DFT results

Within SevenNet-0 (machine-learned potential), monoclinic Hf5ZrN6 in #12 is found to have a G_H of 93.03 GPa, a Young's modulus E in the Hill approximation of 250.8 GPa, a Poisson's ratio ν_H in the Hill approximation of 0.348, a longitudinal wave velocity of the polycrystalline aggregate of 5.642 km s⁻¹, a transverse elastic wave velocity in the polycrystal of 2.724 km s⁻¹ and a Debye temperature from elastic constants of 400.6 K.

Within MACE-MPA-0 (machine-learned potential), tetragonal SnTaC2 in #115 is found to have a G_H of 35.55 GPa, a Young's modulus E in the Hill approximation of 96.61 GPa, a stiffness matrix element C11 of 189.0 GPa, a stiffness matrix element C12 of 75.78 GPa, a stiffness matrix element C13 of 92.54 GPa and a stiffness matrix element C33 of 136.1 GPa.